Computed values

compound, case, method, remark, "core-level C 1s binding energy (from the Fermi level, calibrated to one measured line) [eV]"
clean W(110), "C atom (in C5H13O2Si; bonded to 2 H and 2 C) of reacted Si(nPr)(OMe)3 (split into C5H13O2Si (on W) and CH3O (on W)), coverage 0.67 per nm²", RPBE ΔSCF on r2SCAN+rVV10 geometries, "its lab check passed, but had no case like this; other products may be lower; a charge-transfer final state, so the main line may lie higher", 285.02